Simulation summary

We ran HSE06 hybrid DFT on Pd3S (Cmcm) and found that its cell volume per atom is 16 Å³ per atom.

We ran MACE-MPA-0 (machine-learned potential) on TiTa (Pmmn) and found that its cell volume per atom is 18 Å³ per atom.

We ran DFT (PBEsol) on Nb1 Ni1 Pd1 (Pmmn) ((2+2) SL) and found that its cell volume per atom is 14 Å³ per atom.

We ran DFT (PBEsol) on Ca1 S1 Se1 Y1 (P4/mmm) ((3+3) SL) and found that its cell volume per atom is 22 Å³ per atom.